Calculated properties

crystal, system, method, remark, mean effective co-ordination number of dysprosium, average bond length d_avg at the Dy site [Å], average Bader charge of Dy [e], Dy–Dy NN distance [Å], distance from the O vacancy to the nearest Dy atom [Å], mean bond-vector change far from the dopant atoms [Å]
unsupported 6-cation-layer Hf0.5Zr0.5O2 (101) slab cleaved from the tetragonal P42/nmc phase, "indices based on a 3.6 × 3.6 × 5.2 Å cell, Hf/Zr alternating planes, bare surfaces, 2 Dy at Hf sites with 1 V_O per 45 Å² cell, dopants in the central layers", r2SCAN+rVV10, not checked against measurements; the doped film is only metastable, 7.25, 2.311, 2.13, 3.54, 4.09, 0.13